Calculated properties

With HSE06 hybrid DFT, we obtain for Pt incorporated on the Mg sublattice in ordered Mg0.125Zn0.875Se in F-43m (ordered alloy) (remark: a charge may not be stable) a lowest stable defect charge state of -2 e.
Calculations on Ti incorporated on the Al sublattice in ordered AlSb0.5As0.5 in P-4m2 (ordered alloy) with DD-RSH-CAM (remark: this method missed its lab check) yield a lowest stable defect charge state of -1 e.
With DD-RSH-CAM, we obtain for As on Zn's site in Zn4SeS3 in P-43m (an ordered alloy) (remark: a charge may not be stable) a lowest stable defect charge state of -2 e.
With HSE06 hybrid DFT, we obtain for a K interstitial in clausthalite (PbSe) (remark: a lower state may be missing; this method missed its lab check) a lowest stable defect charge state of 0.00 e.
Calculations on Rh incorporated on the B sublattice in cubic BAs in F-43m with DD-RSH-CAM yield a lowest stable defect charge state of -1 e.
Calculations on K incorporated on the Hf sublattice in ordered Hf0.5Zr0.5O2 in P-1 (ordered alloy) with r²SCAN with HSE06 band edges (remark: a further charge may be stable) yield a lowest stable defect charge state of -3 e.
Calculations on As incorporated on the Zn sublattice in ordered Mg0.5Zn0.5Se in P-4m2 (ordered alloy) with r²SCAN+rVV10 with HSE06 band edges yield a lowest stable defect charge state of -1 e.
Calculations on Sn incorporated on the S sublattice in ordered GeSe0.75S0.25 in P-1 (ordered alloy) with HSE06 hybrid DFT (remark: a further charge may be stable; a lower state may be missing) yield a lowest stable defect charge state of -2 e.
With r²SCAN with HSE06 band edges, we obtain for B incorporated on the O sublattice in bixbyite La2O3 (remark: a charge may not be stable) a lowest stable defect charge state of -3 e.
With r²SCAN with HSE06 band edges, we obtain for P on O's site in MgZnO2 in Pmc21 (an ordered alloy, on the 2a site with 2 Mg + 2 Zn neighbours at a mean 1.98 Å) (remark: a further charge may be stable; this method missed its lab check) a lowest stable defect charge state of -1 e.
With r²SCAN with HSE06 band edges, we obtain for B incorporated on the Zr sublattice in PbZrO3 in Pbam (remark: a charge may not be stable; a further charge may be stable; this method missed its lab check) a lowest stable defect charge state of -5 e.
Calculations on interstitial B in InAl3As4 in P-43m (an ordered alloy) with r²SCAN with HSE06 band edges (remark: a lower state may be missing; a further charge may be stable) yield a lowest stable defect charge state of -1 e.
Calculations on interstitial P in HfO2 in Pca21 with r²SCAN with HSE06 band edges (remark: a lower state may be missing; the guest may have taken a host atom's site) yield a lowest stable defect charge state of -3 e.
Calculations on Ru incorporated on the La sublattice in rhombohedral LaAlO3 in R-3c with DD-RSH-CAM (remark: a further charge may be stable; a charge may not be stable) yield a lowest stable defect charge state of -3 e.
Calculations on Ag incorporated on the Al sublattice in ordered Ga0.5Al0.5Sb in P-4m2 (ordered alloy) with r²SCAN+rVV10 with HSE06 band edges (remark: a further charge may be stable) yield a lowest stable defect charge state of -2 e.
Calculations on Nb incorporated on the B sublattice in Al7BN8 in Cm (ordered alloy) with r²SCAN with HSE06 band edges (remark: the carriers may be the host's own; a charge may not be stable) yield a lowest stable defect charge state of -1 e.